DFT results

compound	symmetry	case	functional	remark	result	experiment
pyrite-type SnO<sub>2</sub>	Pa-3	(001) slab, 5.1 Å thick	PBE+D3	-	conduction band minimum below the vacuum level 6.60 eV	SnO2 (P42/mnm): electron affinity = 4.8 eV
IrAl	P3m1	neutral missing Ir atom (V<sub>Ir</sub>) (site 2 of 4), biaxial ε<sub>∥</sub> = -3% on (0001), 32 atoms/cell	GGA-PBE	-	density of states within about 0.4 eV of the Fermi energy 0.541 states/eV per atom	-
GeCSi<sub>10</sub>	Cm	-	GGA-PBEsol	doubtful: the gap is so narrow that the bands may be inverted	hole conductivity effective mass (directional harmonic mean) 0.237 m0	-
GaAl<sub>2</sub>P<sub>3</sub>	P3m1	(11-20) slab, 5.8 Å thick	PBE0@PBE	-	conduction band minimum below the vacuum level 4.65 eV	-
PbSi2Ge3	Pmn21	-	r²SCAN	-	ΔH<sub>f</sub> 0.14 eV/atom	-
YScPt<sub>2</sub>Bi<sub>2</sub>	P-4m2	Sn at the Bi position (Sn<sub>Bi</sub>) (site 2 of 2), 1 out of 8	r²SCAN+rVV10	-	ΔE<sub>sub</sub> -0.37 eV	-
SnGe<sub>2</sub>Si<sub>5</sub>	Amm2	-	PET-OMat-S (machine-learned potential)	-	K<sub>0</sub> 70 GPa	-
Hf<sub>3</sub>ZrO<sub>8</sub>	I-42m	neutral Zr self-interstitial (Zr<sub>i</sub>), vs. pure elements, 24 atoms/cell	LAK	doubtful: it includes the strain energy of another functional's geometry	defect formation energy 5.49 eV	-
Ge<sub>5</sub>C	Imm2	-	PET-OMat-S (machine-learned potential)	-	V/N 19.3 Å³ per atom	-
Au<sub>2</sub>S<sub>3</sub>	Fdd2	(010) slab, 7.1 Å thick	PBE+D4	-	valence band maximum below the vacuum level 5.25 eV	-
ZrNb3B8	P6/mmm	-	MS2	-	density of states within about 0.4 eV of the Fermi energy 0.305 states/eV per atom	-
Au	-	(111)-cut slab, around 12 Å in thickness	GGA-PBE	-	density of states within about 0.2 eV of the Fermi energy 0.309 states/eV per atom	-
In<sub>2</sub>Ga<sub>3</sub>AlN<sub>6</sub>	P3m1	neutral Al-on-In antisite defect (Al<sub>In</sub>) (site 2 of 2), 36-atom simulation cell	B3LYP	-	calculated widest gap in the density of states around E<sub>F</sub> 2.303 eV; calculated energy gap between occupied and unoccupied states 2.303 eV	-
Mn<sub>3</sub>Ge	P6<sub>3</sub>/mmc	-	GGA-PBEsol	-	total magnetic moment per atom 1.10 μ_B/atom	Mn3Ge (D0_22, I4/mmm): saturation moment per atom = 0.23 μB (298 K, composition Mn3.4Ge)
Cd3S2Se	Cm	As substituting for Se (site 1 of 2), 1 in 6	GGA-PBE	-	calculated widest gap in the density of states around E<sub>F</sub> 0.651 eV; calculated energy gap between occupied and unoccupied states 0.000 eV	-
Hf<sub>2</sub>GeSiO<sub>8</sub>	I-4	neutral O self-interstitial (O<sub>i</sub>), vs. pure elements, 24 atoms/cell	GGA-PBEsol	doubtful: it includes the strain energy of another functional's geometry	defect formation energy 1.85 eV	-
ZrMoTe<sub>8</sub>	P422	(100) slab, 6.6 Å thick	revPBE	doubtful: it includes the strain energy of another functional's geometry	E<sub>surf</sub> 0.09 J/m²	-
Ti<sub>2</sub>NbCN<sub>2</sub>	Imm2	(010) slab, 8.6 Å thick	MACE-MPA-0 (machine-learned potential)	-	E<sub>surf</sub> 1.49 J/m²	-
Si<sub>2</sub>CGe	P3m1	(11-20) slab, 6.9 Å thick	GGA-PBE	-	valence band maximum below the vacuum level 4.40 eV	-
CdZnO<sub>2</sub>	Pmc2<sub>1</sub>	(010) slab, 18.0 Å thick	revPBE	-	conduction band minimum below the vacuum level 4.99 eV	-
CrBr<sub>2</sub>	C2/m	two-dimensional crystal, 4-layer	r²SCAN+rVV10	not the ground state	cleaving energy 0.22 J/m²	-
B2 CoAl	Pm-3m	neutral interstitial O (O<sub>i</sub>), 32-atom supercell, Al-rich conditions	GGA-PBEsol	doubtful	defect formation energy -0.02 eV	-
Au<sub>2</sub>GaSn<sub>2</sub>Bi	P-4m2	-	GGA-PBEsol	doubtful	density of states within about 0.4 eV of the Fermi energy 0.508 states/eV per atom	-
In<sub>3</sub>Ga<sub>5</sub>Se<sub>8</sub>	Cm	two-dimensional crystal, 2-layer	PBE+D3	-	calculated bandgap 1.32 eV	-
orthorhombic MgGeN<sub>2</sub>	-	(010) slab, 6.6 Å thick	GGA-PBEsol	-	conduction band minimum below the vacuum level 3.44 eV	-
FeNiS<sub>4</sub>	P2/m	-	DFT-LDA	-	elastic-constant Debye temperature T<sub>D</sub> 575.5 K	-
AuAg<sub>3</sub>	P-6m2	-	GGA-PBEsol	-	lattice parameter along the a axis 2.855 angstrom; cell length c 9.471 angstrom	-
Fe<sub>3</sub>Co<sub>2</sub>	-	(0001)-cut slab, t<sub>film</sub> ≈ 8 Å, surface ∥ parent {111}_cubic, outermost Co → Pd	PW91	-	density of states within about 0.2 eV of the Fermi energy 0.994 states/eV per atom; spin polarization ratio near the Fermi energy -72.23 %; maximum site-projected spin moment 2.859 μB	-
BSbO<sub>4</sub>	I4<sub>1</sub>/amd	(110) slab, 4.4 Å thick	r²SCAN+D3(BJ)-ATM	-	valence band maximum below the vacuum level 8.40 eV	-
CoNiB2	Amm2	C substituting for B (next to 2 B), 25% C	GGA-PBEsol	doubtful: the average over energy may be far from the value at the Fermi level itself, and can even change the other way	density of states within about 0.4 eV of the Fermi energy 0.482 states/eV per atom	-
La<sub>3</sub>Sc	Pm-3m	-	GGA-PBEsol	-	V/N 31.5 Å³ per atom	-
PtCuSn<sub>2</sub>	P-3m1	(10-10) slab, 14.2 Å thick	GGA-PBE	-	density of states within about 0.2 eV of the Fermi energy 0.408 states/eV per atom	-